Relaxed structures from a DFT study of RuCp2 adsorbed on Ru(10-15) precovered with 1.8 (Cp) per nm²

They can include metastable forms and reference structures, such as a clean host or a free molecule. Learned potentials proposed many of the starting structures, and made any amorphous part.

A slab (C25H25Ru101), relaxed in rev-vdW-DF2 with the first 50 atoms held:
151
Lattice="14.2115 0 0 -6.4626 11.9131 0 0 0 25" pbc="T T F"
Ru 7.378 0.919 6
Ru 6.086 3.301 6
Ru 4.793 5.684 6
Ru 3.501 8.067 6
Ru 2.208 10.449 6
Ru 0.273 0.148 6.134
Ru -1.02 2.53 6.134
Ru -2.312 4.913 6.134
Ru -3.605 7.296 6.134
Ru -4.897 9.678 6.134
Ru 4.793 1.058 6.803
Ru 3.501 3.441 6.803
Ru 2.208 5.824 6.803
Ru 0.916 8.206 6.803
Ru -0.377 10.589 6.803
Ru 11.899 0.287 6.937
Ru 10.607 2.67 6.937
Ru 9.314 5.053 6.937
Ru 8.022 7.435 6.937
Ru 6.729 9.818 6.937
Ru 2.208 1.198 7.607
Ru 0.916 3.581 7.607
Ru -0.377 5.963 7.607
Ru -1.669 8.346 7.607
Ru -2.962 10.729 7.607
Ru 9.314 0.427 7.741
Ru 8.022 2.81 7.741
Ru 6.729 5.192 7.741
Ru 5.437 7.575 7.741
Ru 4.144 9.957 7.741
Ru -0.377 1.338 8.411
Ru -1.669 3.72 8.411
Ru -2.962 6.103 8.411
Ru -4.254 8.485 8.411
Ru -5.547 10.868 8.411
Ru 6.729 0.567 8.544
Ru 5.437 2.949 8.544
Ru 4.144 5.332 8.544
Ru 2.852 7.714 8.544
Ru 1.559 10.097 8.544
Ru 11.25 1.477 9.214
Ru 9.957 3.86 9.214
Ru 8.665 6.242 9.214
Ru 7.372 8.625 9.214
Ru 6.08 11.008 9.214
Ru 4.144 0.706 9.348
Ru 2.852 3.089 9.348
Ru 1.559 5.471 9.348
Ru 0.267 7.854 9.348
Ru -1.026 10.237 9.348
Ru 8.665 1.616 10.023
Ru 7.38 4.002 10.022
Ru 6.089 6.384 10.005
Ru 4.795 8.769 10.006
Ru 3.502 11.153 10.006
Ru 1.558 0.856 10.128
Ru 0.28 3.237 10.132
Ru -1.013 5.615 10.118
Ru -2.307 7.993 10.12
Ru -3.604 10.386 10.13
Ru 6.077 1.754 10.792
Ru 4.789 4.144 10.767
Ru 3.488 6.515 10.779
Ru 2.193 8.906 10.789
Ru 0.903 11.282 10.812
Ru 13.169 0.988 10.945
Ru 11.889 3.372 10.934
Ru 10.588 5.738 10.937
Ru 9.296 8.129 10.929
Ru 8.012 10.503 10.924
Ru 3.458 1.875 11.619
Ru 2.179 4.271 11.644
Ru 0.867 6.659 11.628
Ru -0.403 9.015 11.604
Ru -1.662 11.437 11.613
Ru 10.591 1.105 11.714
Ru 9.284 3.489 11.707
Ru 8.014 5.899 11.716
Ru 6.724 8.271 11.697
Ru 5.402 10.658 11.698
Ru 0.876 2.032 12.328
Ru -0.388 4.424 12.318
Ru -1.727 6.786 12.318
Ru 5.405 6.01 12.44
Ru -2.983 9.13 12.353
Ru 2.829 10.812 12.449
Ru -4.283 11.567 12.377
Ru 7.983 1.216 12.481
Ru 6.704 3.642 12.534
Ru 4.158 8.41 12.507
Ru 11.305 4.605 13.149
Ru 9.997 6.973 13.076
Ru 7.465 11.729 13.106
Ru 12.61 2.259 13.154
Ru 4.117 3.747 13.214
Ru 2.875 6.168 13.237
Ru 8.688 9.333 13.158
Ru 5.455 1.371 13.298
Ru 1.621 8.59 13.303
Ru 0.181 10.892 13.326
Ru -2.47 10.997 14.097
H 5.957 7.665 14.621
C 4.879 7.825 14.589
C 4.273 9.118 14.624
C 7.235 3.43 14.687
H 4.822 10.055 14.699
H 8.295 3.66 14.773
C 6.21 4.425 14.775
H 6.427 5.49 14.867
H -2.02 8.263 14.949
C -0.096 9.439 14.891
C 0.743 0.111 15.043
C 3.89 6.822 15.024
H 0.495 8.501 15.013
C 6.636 2.137 15.055
C -1.072 3.377 15.11
C -1.813 4.649 15.119
C 2.878 8.961 15.052
C -1.547 9.232 15.119
H 9.945 2.356 15.246
C 10.876 2.917 15.202
C 4.96 3.79 15.181
C 7.871 9.768 15.214
C 7.357 11.134 15.166
C -4.454 11.242 15.24
C 12.181 2.311 15.261
C 5.243 2.368 15.328
C 10.997 4.344 15.279
C 2.65 7.537 15.256
C -4.916 9.821 15.266
H 0.714 1.154 15.361
H -0.012 3.315 15.354
H -1.346 5.604 15.356
H 7.222 1.312 15.455
H 7.273 8.914 15.531
C 0.235 10.711 15.535
H 10.217 5.022 15.624
H 6.377 11.395 15.568
H 12.372 1.329 15.686
H 4.187 6 15.669
H -4.315 9.007 15.672
H 2.409 9.705 15.693
H 4.214 4.264 15.819
H 4.584 1.712 15.891
H 1.863 7.14 15.898
H 1.22 11.034 15.87
C -1.975 10.191 16.093
H -3.946 11.613 16.145
C -0.965 11.171 16.194
H -2.843 10.112 16.741
H 5.449 0.134 16.838
